Simulation summary

K1 Nb1 O6 W1 in Cc by r2SCAN+rVV10 → calculated band gap 3.58 eV
Pa1 Pt2 Y1 in Pmn21 by DFT-r2SCAN → formation energy -1.17 eV/atom
Co1 O8 Re2 in Cm by r2SCAN+U → formation energy -1.72 eV/atom
TaNi6Ga in P4/mmm by DFT-r2SCAN → density 10.87 g/cm³, energy above competing phases -15 meV/atom, cohesive energy 5.18 eV/atom, states at Fermi level 0.16 per eV per atom
CsSrF3 in Pnma by r2SCAN+rVV10 → magnetic moment 0.00 μB/atom
Cs2 Ge1 Si1 in C2/c, without spin polarization by DFT-r2SCAN → formation energy -0.23 eV/atom
B3 C5 Sc2 in Pmc21 by DFT-PBE → density 3.34 g/cm³, energy above competing phases 23 meV/atom, cohesive energy 7.04 eV/atom, states at Fermi level 0.19 per eV per atom
KNaSe in P63/mmc by r2SCAN+rVV10 → formation energy -1.27 eV/atom